First-principles data

compound; space group; system; method; remark; result
monoclinic hafnium oxide; P2₁/c; interstitial tantalum atom, charge 0, spin 1/2, about C1 symmetry, nucleus: Hf with 7 O at 2.07 to 2.30 Å and 1 Ta at 2.60 Å, 2.6 Å from the atom with the most spin; HSE06; -; "net spin within the atom's Voronoi cell 0.085 electrons; p-projected spin magnetization within the atom's PAW sphere 0.002 electrons; atomic d spin population ρd (PAW sphere) 0.080 electrons"
InGaZnO₄ in a low-density amorphous state at 4.75 g/cm³; -; O atom (bonded to 2 In, 1 Ga and 1 Zn at 1.88 to 2.31 Å), sample 2, generated by quenching, no defect introduced; HSE06 on r2SCAN geometries; "such values missed their lab check; a learned potential made the glass"; oxygen-17 quadrupolar coupling C_Q -2.51 MHz
an N vacancy near the interface of Si2N2O on Si(001); -; 1.4 Å into the amorphous Si2N2O from interface 1, total charge +2, reaction: H in the N vacancy → the vacancy + H on a nearby anion; r2SCAN + harmonic transition-state theory; "one path at one site in one model; only H's modes are counted; no tunnelling; not checked against measurements"; "forward H/D kinetic isotope effect at 125 °C 2.1; forward H/D kinetic isotope effect at 400 °C 1.7"
the reaction cyclo[CH(O)CHCHCHCH]* → CHCHCHCH(CH)O* on Mo(111); -; -; r2SCAN+rVV10//rev-vdW-DF2; the same calculation in rev-vdW-DF2 missed its lab check; energy barrier for the surface reaction from the adsorbed initial state 0.91 eV